Simulation summary

With HSE06, we obtain for Os_Si in 4H-carborundum (4H polytype, charge +1, spin 1/2, on the quasi-cubic site of Si, about Cs symmetry, nucleus: Os with 4 C at 1.95 to 1.98 Å, part of the defect and with the most spin) (remark: transition-metal guests' couplings missed their lab check; much of the isotropic part may be the PAW potential's error; the PAW potential made test molecules' isotropic parts too large; the orbital term is left out, and may be large; the isotropic part lacks core polarization; in a test radical the isotropic part was over 25% off the all-electron value) an A_iso(¹⁸⁹Os) of -182 MHz.